Compound & Space group & Case & Theory & Remark & Result \\
\hline
a free-standing (10-10) film of 6 cation layers cut from wurtzite (P63mc) GaN & - & 2×1 cell, with 2 HF taken up on each face per 33 Å² cell & r2SCAN+rVV10 & not checked against measurements & interlayer spacing between cation layers 1 and 2 (numbered from the surface, averaged over both faces) 2.760 Å; interlayer spacing between cation layers 2 and 3 (numbered from the surface, averaged over both faces) 2.756 Å; interlayer spacing between cation layers 3 and 4 (numbered from the surface, averaged over both faces) 2.755 Å \\
clean tungsten (110) surface & - & reaction MoCl5 → MoCl4* + Cl* at a full inhibitor layer of 1,3-diisopropylimidazol-2-ylidene (bound by IiPr → C9H15N2* + ½ H2; 1.3 per nm²), simulation cell cross-section 1.48 nm² & r2SCAN+rVV10 & not checked against measurements; an unconfirmed saddle; the inhibitors move aside, over an unknown barrier & ΔE$_{TS}$ (vs. separated reactants) -6.02 eV; activation barrier relative to the adsorbed state 0.10 eV; increase in TS energy caused by the inhibitor, relative to the uninhibited surface, each at its best site 0.74 eV \\
a-SiO$_2$ (4.1 OH/nm²) & - & band of the symmetric C-H stretch of CH3 bonded to Si (one mode per cell) at the reacting site after the step O-H* + SiMe2(NMe2)2 → O-SiMe(NMe2)2* + CH4, supercell cross-section 1.5 nm² & rev-vdW-DF2 & one small patch, and a learned potential made the glass; the product may have lower forms & average length of the stretching bonds 1.102 Å \\
amorphous In-Ga-Zn-O (In:Ga:Zn = 1:4:1) & - & O atom (bonded to 3 Ga; 3.14 Å from the defect) at an O vacancy holding one H (charge +1; as H on metal; the missing O was bonded to 1 In and 2 Ga; nearest metals Ga at 1.9 Å, In at 2.5 Å, Ga at 2.9 Å, Ga at 2.9 Å and Ga at 3.3 Å) & HSE06 on r2SCAN geometries & such values missed their lab check; a learned potential made the glass & electric quadrupole coupling constant C_Q of the O-17 nucleus 5.13 MHz \\
reaction Me-amd* → CH3NC(CH3)NCH2* + H* on Co/Si-terminated CoSi(100) & - & Me-amd: N,N'-dimethylacetamidinate & rev-vdW-DF2 & this method missed its lab check & activation energy from the adsorbed reactant 0.72 eV \\
InGaZnO$_4$ with an amorphous structure & - & O atom (bonded to 1 Ga and 3 Zn; 3.71 Å from the defect) at interstitial H (charge +1; as a hydroxyl; nearest metals Zn at 2.3 Å, Ga at 2.5 Å, Zn at 2.6 Å, Ga at 2.7 Å and Zn at 3.4 Å) & LAK on r2SCAN geometries & such values missed their lab check; a learned potential made the glass & electric quadrupole coupling constant C_Q of the O-17 nucleus -2.29 MHz \\
3C-SiC & F-43m & F on C's site, in its lowest form at each charge & DD-r2SCAN & not checked against measurements & ε(3+/2+) − E$_v$ 1.28 eV; linear pressure coefficient of ε(+3/+2) − E$_{VBM}$ 4 meV/GPa; pressure coefficient of the energy separation from the (+3/+2) level up to the CBM -6 meV/GPa \\
substrate-free brookite-type TiO$_2$ film ((010) orientation, 4 cation layers) & - & pristine surface, indexed using lattice parameters 9.2, 5.4 and 5.1 Å & r2SCAN+rVV10 & not checked against measurements; the k-mesh can miss a band edge & mean electron affinity χ of the two faces, referenced to the bulk conduction band minimum 4.65 eV \\
amorphous In-Ga-Zn-O (In:Ga:Zn = 3:1:1) & - & O atom (bonded to 3 In and 1 Ga; 3.29 Å from the defect) at an O vacancy holding one H (charge +1; as H on metal; the missing O was bonded to 2 In and 2 Zn; nearest metals Zn at 2.0 Å, In at 2.1 Å, In at 2.4 Å, Zn at 2.6 Å and Zn at 3.1 Å) & LAK on r2SCAN geometries & such values missed their lab check; a learned potential made the glass; the sign means little, as η is near 1 & electric quadrupole coupling constant C_Q of the O-17 nucleus -1.14 MHz \\
CH$_3$C(CH$_3$)OH/Mo(110) & - & - & rev-vdW-DF2 & - & net atoms-in-molecules (AIM) charge of the adsorbate -0.52 e; work function change upon adsorption at one adsorbate per 1.12 nm² -0.78 eV; upper end of the adsorbate's harmonic vibrational spectrum 3405 cm^-1 \\
amorphous HfO$_2$ surface with an OH density of 6.7 nm⁻² & - & H2 adsorbed on a full inhibitor layer of bis(dimethylamino)dimethylsilane (bound by SiMe2(NMe2)2 + H* → SiC4H12N* + C2H7N; 1.7 per nm²), simulation cell cross-section 1.19 nm² & transition-state theory on rev-vdW-DF2//r2SCAN+rVV10 & r2SCAN+rVV10 missed its lab check on layers' densities and losses; one patch of a glass that a learned potential made & log10 of the rate constant for non-dissociative desorption in s⁻¹ at 150 °C 12.2; log10 of the rate constant for non-dissociative desorption in s⁻¹ at 250 °C 12.2; log10 of the rate constant for non-dissociative desorption in s⁻¹ at 350 °C 12.2; log10 of the rate constant for non-dissociative desorption in s⁻¹ at 450 °C 12.1 \\
8-formula-unit SrTiO$_3$ perovskite supercell with 4 La substituted for Sr and 4 Sc for Ti & - & single quasirandom supercell with P1 symmetry at zero stress, pseudocubic axes a, b, c from shortest to longest & GGA-PBEsol & the same calculation in r2SCAN+rVV10 missed its lab check; the cell is polar, so this may be a frozen ferroelectric's response; omits the quantum motion that keeps real SrTiO3 non-polar & soft-mode frequency along the a axis 153 cm^-1; b-axis soft-mode frequency 147 cm^-1; soft-mode frequency (E ∥ c) 145 cm^-1; soft-mode fraction of the ionic dielectric constant along a 0.11; soft-mode fraction of the ionic dielectric constant along b 0.23; soft-mode share of the c-axis lattice permittivity 0.23 \\